{"formula": "CrZn7", "sg": "Fm-3m", "xc": "r2SCAN", "density [g/cm³]": 7.48, "cohesive energy [eV/atom]": 1.73}
{"formula": "CaLuB3O7", "sg": "#35", "xc": "r2SCAN", "density [g/cm³]": 5.46, "energy above competing phases [meV/atom]": 19, "cohesive energy [eV/atom]": 6.82}
{"formula": "Li2Cd3Te4", "sg": "#215", "xc": "r2SCAN+rVV10", "density [g/cm³]": 5.18, "energy above competing phases [meV/atom]": 16, "cohesive energy [eV/atom]": 2.64}
{"formula": "FeVO3", "sg": "R32", "xc": "r2SCAN+U", "density [g/cm³]": 5.05, "energy above competing phases [meV/atom]": 26}
{"formula": "BP3O6N2", "sg": "#1", "xc": "r2SCAN", "density [g/cm³]": 2.74, "energy above competing phases [meV/atom]": 13, "cohesive energy [eV/atom]": 5.45}
{"formula": "CrV2O4", "sg": "#74", "xc": "r2SCAN+U", "density [g/cm³]": 4.84, "energy above competing phases [meV/atom]": 32}
{"formula": "LiMgMn2GeAs", "sg": "P4mm", "xc": "PBEsol", "density [g/cm³]": 5.29, "energy above competing phases [meV/atom]": 125, "states at Fermi level [per eV per atom]": 0.32}
{"formula": "Ti5O8", "sg": "Cm", "xc": "r2SCAN", "density [g/cm³]": 4.35, "cohesive energy [eV/atom]": 6.73, "states at Fermi level [per eV per atom]": 0.216}
{"formula": "InGa3As4", "sg": "Pmn21", "xc": "r2SCAN", "density [g/cm³]": 5.38, "energy above competing phases [meV/atom]": 19, "cohesive energy [eV/atom]": 3.22}
{"formula": "Mg5SiSb", "sg": "#123", "xc": "r2SCAN", "density [g/cm³]": 2.88, "energy above competing phases [meV/atom]": 199, "cohesive energy [eV/atom]": 2.33, "states at Fermi level [per eV per atom]": 0.32}
{"formula": "Mg5Al6O14", "sg": "#1", "xc": "r2SCAN", "density [g/cm³]": 3.60, "cohesive energy [eV/atom]": 5.94}
{"formula": "Be2Al2O5", "sg": "#20", "xc": "r2SCAN", "density [g/cm³]": 3.53, "energy above competing phases [meV/atom]": 150, "cohesive energy [eV/atom]": 6.25}
{"formula": "Pb2SnGeS4", "sg": "#160", "xc": "r2SCAN", "density [g/cm³]": 6.15, "energy above competing phases [meV/atom]": 104, "cohesive energy [eV/atom]": 3.52}
{"formula": "Ca2FePdH6", "sg": "#12", "xc": "r2SCAN", "density [g/cm³]": 3.88, "energy above competing phases [meV/atom]": 117, "cohesive energy [eV/atom]": 3.14}
{"formula": "Li2YScC2", "sg": "#216", "xc": "r2SCAN", "density [g/cm³]": 3.42, "cohesive energy [eV/atom]": 4.71}
{"formula": "Fe2CoNi5", "sg": "I4/mmm", "xc": "r2SCAN", "density [g/cm³]": 8.90, "energy above competing phases [meV/atom]": 11, "cohesive energy [eV/atom]": 4.77, "states at Fermi level [per eV per atom]": 0.38}
{"formula": "CaO2", "sg": "#136", "xc": "r2SCAN", "density [g/cm³]": 3.09, "cohesive energy [eV/atom]": 4.61, "measured": "CaO2 (I4/mmm): density = 3.23 g/cm³"}
{"formula": "HfTiTaMo", "sg": "#216", "xc": "r2SCAN", "density [g/cm³]": 11.75, "energy above competing phases [meV/atom]": 254, "cohesive energy [eV/atom]": 6.01, "states at Fermi level [per eV per atom]": 1.57}
{"formula": "Sr2Te5Cl2", "sg": "#115", "xc": "rev-vdW-DF2", "density [g/cm³]": 5.04, "energy above competing phases [meV/atom]": 193, "states at Fermi level [per eV per atom]": 0.33}
{"formula": "SrSc3Te6", "sg": "C2/m", "xc": "PBEsol", "density [g/cm³]": 4.98, "energy above competing phases [meV/atom]": 41, "states at Fermi level [per eV per atom]": 0.20}
{"formula": "CaV4O11", "sg": "#63", "xc": "r2SCAN", "density [g/cm³]": 3.00, "energy above competing phases [meV/atom]": 19, "cohesive energy [eV/atom]": 5.90}
{"formula": "Be2AuAlO4", "sg": "P-3m1", "xc": "r2SCAN", "density [g/cm³]": 7.10, "energy above competing phases [meV/atom]": 29, "cohesive energy [eV/atom]": 5.76}
{"formula": "CsYZnTe3", "sg": "#63", "xc": "r2SCAN", "density [g/cm³]": 5.02, "energy above competing phases [meV/atom]": -22, "cohesive energy [eV/atom]": 3.50, "measured": "density = 5.229 g/cm³ (orthorhombic, 153 K, X-ray density)"}
{"formula": "CuHg3O4", "sg": "P21/c", "xc": "r2SCAN+U", "density [g/cm³]": 10.38, "energy above competing phases [meV/atom]": 52}
{"formula": "TiVC2", "sg": "#123", "xc": "r2SCAN", "density [g/cm³]": 5.38, "cohesive energy [eV/atom]": 6.89, "states at Fermi level [per eV per atom]": 0.40}
{"formula": "DyYbMg4Cd2", "sg": "#115", "xc": "r2SCAN", "density [g/cm³]": 5.84, "energy above competing phases [meV/atom]": 9, "states at Fermi level [per eV per atom]": 0.37}
{"formula": "NaScTi7O16", "sg": "#25", "xc": "B3LYP", "density [g/cm³]": 2.97, "energy above competing phases [meV/atom]": 75}
{"formula": "LiGaTiGeO6", "sg": "#1", "xc": "r2SCAN", "density [g/cm³]": 4.72, "cohesive energy [eV/atom]": 5.38}
{"formula": "Ni2O3", "sg": "#148", "xc": "r2SCAN+U", "density [g/cm³]": 6.04, "measured": "Ni2O3 (phase not stated): density = 4.83 g/cm³"}
{"formula": "GeTe", "sg": "#63", "xc": "r2SCAN", "density [g/cm³]": 5.77, "energy above competing phases [meV/atom]": 92, "cohesive energy [eV/atom]": 3.05, "measured": "GeTe (R3m): density = 6.2 g/cm³ (approximate), cohesive energy = 589 kJ/mol (heats of formation)"}
{"formula": "TaO(AsO4)", "sg": "#5", "xc": "r2SCAN", "density [g/cm³]": 6.42, "energy above competing phases [meV/atom]": 22, "cohesive energy [eV/atom]": 5.78}
{"formula": "LiY4N4", "sg": "#139", "xc": "r2SCAN", "density [g/cm³]": 5.10, "energy above competing phases [meV/atom]": 83, "cohesive energy [eV/atom]": 5.79, "states at Fermi level [per eV per atom]": 0.09}